According to DFT-HSE06, V_Si near the SiO₂/Si₀.₇₅Ge₀.₂₅(001) interface (Si₀.₇₅Ge₀.₂₅ pseudomorphic to Si) (3.3 Å from interface 2 on the Si₀.₇₅Ge₀.₂₅ side, at a site with 1 Ge and 3 Si nearest neighbours) (remark: one site in one model; shallow levels aren't counted; the defect moves or rebonds away from this site) has a stable charge across the gap of Si0.75Ge0.25 of -1 e.
At the DFT-r2SCAN level, an extra hydrogen atom in an interstitial position near the boundary between HfO₂/SiO₂ and the (001) face of Si₀.₇₅Ge₀.₂₅ strained to match silicon (bottom (001) Si₀.₇₅Ge₀.₂₅/SiO₂ interface #4, site 0.4 Å into Si₀.₇₅Ge₀.₂₅, 2-fold coordinated to Si at q = +1, 1-fold to Si at q = -1) (remark: one site in one model; shallow levels aren't counted; its depth differs with its charge) shows a stable charge across the gap of Si0.75Ge0.25 of -1 e.